Calculated properties

With DFT-PBE, we obtain for Re3Pt in P63/mmc a bulk modulus B of 328 GPa. Calculations on Gd2CuAgGe2 in Pmn21 with DFT-r2SCAN yield a bulk modulus B of 87 GPa.